Simulation summary

## densified a-SiO₂, one CO molecule, at one cell's bottleneck, in a ring of 7 Si and 7 O atoms, centred 1.92 Å from the nearest atom of the undisturbed glass, closest contact O to O 2.35 Å
r2SCAN on r2SCAN+rVV10 geometries results
remark: not checked against measurements; the glass is a bond-switching model
percolation barrier for permeation through the glass, measured from the free gas: 2.64 eV
activation energy for diffusion, from the most stable site to the top of the easiest path through the glass: 2.12 eV

## porous carbon-doped oxide (SiCOH) with a methyl-to-silicon ratio of 2:3 (Si₂₇C₁₈O₄₅H₅₄ supercell), one He atom
r2SCAN on r2SCAN+rVV10 geometries results
remark: not checked against measurements; the glass is a bond-switching model; in some cells the top is approximate, as no saddle converged
median E_a for permeation (highest transition state on the easiest route through the glass vs. the free gas, n = 5 cells): 0.00 eV
migration barrier from the lowest-energy site to the highest saddle point on the most favorable path through the glass, median across 5 simulation cells: 0.00 eV

## organosilicate glass (SiCOH) with CH2 as a quarter of its bridges (modelled as Si32C16O48H32), one triplet O2 molecule, at one cell's bottleneck, in a ring of 7 Si and 7 O atoms, centred 2.43 Å from the nearest atom of the undisturbed glass, closest contact O to O 2.67 Å
rev-vdW-DF2 on r2SCAN+rVV10 geometries results
remark: not checked against measurements; the glass is a bond-switching model; the search can miss sites where the gas takes an electron or reacts
percolation barrier for permeation through the glass, measured from the free gas: 0.35 eV
activation energy for diffusion, from the most stable site to the top of the easiest path through the glass: 0.54 eV

## H-free a-SiO_xC_y with 9 at.% C (cell composition Si₄₂C₁₀O₆₄), one NO molecule, at one cell's bottleneck, in a ring of 10 Si, 1 C and 9 O atoms, centred 2.35 Å from the nearest atom of the undisturbed glass, closest contact N to O 2.46 Å
r2SCAN on r2SCAN+rVV10 geometries results
remark: not checked against measurements; the glass is a bond-switching model; the search can miss sites where the gas takes an electron or reacts
percolation barrier for permeation through the glass, measured from the free gas: 0.51 eV
activation energy for diffusion, from the most stable site to the top of the easiest path through the glass: 0.65 eV

## low-k organosilicate glass (SiCOH) with a 1:1 CH3:Si ratio (Si₂₂C₂₂O₃₃H₆₆ supercell), one CO molecule
r2SCAN on r2SCAN+rVV10 geometries results
remark: not checked against measurements; the glass is a bond-switching model; may be too low, as a cell with no path isn't counted; in some cells a lower path may be missing, or the top is approximate, as no saddle converged, or what the saddle joins is unconfirmed
median E_a for permeation (highest transition state on the easiest route through the glass vs. the free gas, n = 4 cells): 0.36 eV
migration barrier from the lowest-energy site to the highest saddle point on the most favorable path through the glass, median across 4 simulation cells: 0.40 eV

## borophosphosilicate glass (BPSG) with 3 B and 2 P atoms per 14 Si atoms (Si₂₈B₆P₄O₇₅ cell), one HF molecule, at one cell's bottleneck, in a ring of 9 Si, 2 B, 2 P and 13 O atoms, centred 2.33 Å from the nearest atom of the undisturbed glass, closest contact H to O 1.65 Å
r2SCAN on r2SCAN+rVV10 geometries results
remark: not checked against measurements; the glass is a bond-switching model; for the intact gas, which may also react with the glass
percolation barrier for permeation through the glass, measured from the free gas: -0.06 eV
activation energy for diffusion, from the most stable site to the top of the easiest path through the glass: 0.70 eV

## phosphosilicate glass (P/Si molar ratio 0.125, simulated as Si₃₂P₄O₇₄), one Xe atom, at one cell's bottleneck, in a ring of 8 Si and 8 O atoms, centred 1.81 Å from the nearest atom of the undisturbed glass, closest contact Xe to O 2.74 Å
r2SCAN on r2SCAN+rVV10 geometries results
remark: not checked against measurements; the glass is a bond-switching model
percolation barrier for permeation through the glass, measured from the free gas: 3.09 eV
activation energy for diffusion, from the most stable site to the top of the easiest path through the glass: 2.90 eV

## FSG dielectric (SiOF) with [F] = 7 at.% (Si₃₆F₈O₆₈), one Xe atom, at one cell's bottleneck, in a ring of 10 Si and 10 O atoms, centred 1.17 Å from the nearest atom of the undisturbed glass, closest contact Xe to F 2.80 Å
rev-vdW-DF2 on r2SCAN+rVV10 geometries results
remark: not checked against measurements; the glass is a bond-switching model
percolation barrier for permeation through the glass, measured from the free gas: 1.91 eV
activation energy for diffusion, from the most stable site to the top of the easiest path through the glass: 2.14 eV

## SiO₂ glass with six Si atoms per OH group (represented by Si₃₆O₇₅H₆), one CH4 molecule, at one cell's bottleneck, in a ring of 10 Si and 10 O atoms, centred 0.72 Å from the nearest atom of the undisturbed glass, closest contact H to H 1.77 Å
rev-vdW-DF2 on r2SCAN+rVV10 geometries results
remark: not checked against measurements; the glass is a bond-switching model
percolation barrier for permeation through the glass, measured from the free gas: 2.15 eV
activation energy for diffusion, from the most stable site to the top of the easiest path through the glass: 2.45 eV

## a-TiO₂, one Ar atom, at one cell's bottleneck, centred 1.37 Å from the nearest atom of the undisturbed glass, closest contact Ar to O 2.49 Å
rev-vdW-DF2 on r2SCAN+rVV10 geometries results
remark: not checked against measurements; a learned potential made the glass; bonds of the glass change; what the saddle joins is unconfirmed; the barrier is only a lower bound for its path; a lower path may be missing; the top is approximate, as no saddle converged
percolation barrier for permeation through the glass, measured from the free gas: 4.09 eV
activation energy for diffusion, from the most stable site to the top of the easiest path through the glass: 2.80 eV

## Si₂₈B₂₄N₅₄C₈H₁₀ model of amorphous SiBCN with 8 at.% hydrogen, one CO molecule, at one cell's bottleneck, in a ring of 8 Si, 3 B and 11 N atoms, centred 2 Å from the nearest atom of the undisturbed glass, closest contact O to H 2.20 Å
PBE0-D3(BJ) on r2SCAN+rVV10 geometries results
remark: not checked against measurements; the glass is a bond-switching model; for the intact gas, which may also react with the glass
percolation barrier for permeation through the glass, measured from the free gas: 0.92 eV

## hydrogenated amorphous silicon carbide (SiC:H) with 42% H (modelled as Si40C44H60), one Ar atom, at one cell's bottleneck, centred 1.51 Å from the nearest atom of the undisturbed glass, closest contact Ar to H 2.16 Å
rev-vdW-DF2 on r2SCAN+rVV10 geometries results
remark: not checked against measurements; the glass is a bond-switching model
percolation barrier for permeation through the glass, measured from the free gas: 1.30 eV
activation energy for diffusion, from the most stable site to the top of the easiest path through the glass: 1.39 eV

## a-Si₄O₅N₂, one He atom, at one cell's bottleneck, in a ring of 8 Si, 3 N and 5 O atoms, centred 1.98 Å from the nearest atom of the undisturbed glass, closest contact He to O 2.21 Å
r2SCAN+rVV10 results
remark: not checked against measurements; a learned potential made the glass
percolation barrier for permeation through the glass, measured from the free gas: 0.46 eV
activation energy for diffusion, from the most stable site to the top of the easiest path through the glass: 0.50 eV
zero-point energy correction to the permeation barrier: 0.05 eV

## Si₄₄N₆₂H₂₆ model of a-SiN:H with 20% hydrogen content, one H2 molecule, at one cell's bottleneck, in a ring of 10 Si and 10 N atoms, centred 1.52 Å from the nearest atom of the undisturbed glass, closest contact H to H 1.73 Å
PBE0-D3(BJ) on r2SCAN+rVV10 geometries results
remark: not checked against measurements; the glass is a bond-switching model
percolation barrier for permeation through the glass, measured from the free gas: 0.49 eV
activation energy for diffusion, from the most stable site to the top of the easiest path through the glass: 0.62 eV

## hydrogenated amorphous silicon carbonitride (SiCN:H) with 39% H (modelled as Si36N22C28H54), one Xe atom, at one cell's bottleneck, in a ring of 13 Si, 10 C and 3 N atoms, centred 1.63 Å from the nearest atom of the undisturbed glass, closest contact Xe to H 2.60 Å
PBE0-D3(BJ) on r2SCAN+rVV10 geometries results
remark: not checked against measurements; the glass is a bond-switching model
percolation barrier for permeation through the glass, measured from the free gas: 1.25 eV
activation energy for diffusion, from the most stable site to the top of the easiest path through the glass: 1.55 eV

## sp²-bonded a-BN, one NH3 molecule, at one cell's bottleneck, in a ring of 8 B and 8 N atoms, centred 2.24 Å from the nearest atom of the undisturbed glass, closest contact H to N 2.07 Å
r2SCAN+rVV10 results
remark: not checked against measurements; the glass is a bond-switching model; for the intact gas, which may also react with the glass; a lower path may be missing
percolation barrier for permeation through the glass, measured from the free gas: 1.40 eV
activation energy for diffusion, from the most stable site to the top of the easiest path through the glass: 2.66 eV
zero-point energy correction to the permeation barrier: 0.14 eV